{"compound": "Sn₂Ti₂Te₃SSe₄", "system": "2D slab", "method": "MACE-MPA-0 (machine-learned potential)", "remark": "doubtful: the cell and its end members may not have kept one structure", "alloy formation energy referenced to the corresponding TiSnS₂Se₂ and TiSnTe₂Se₂ sheets [meV per atom]": -4.022}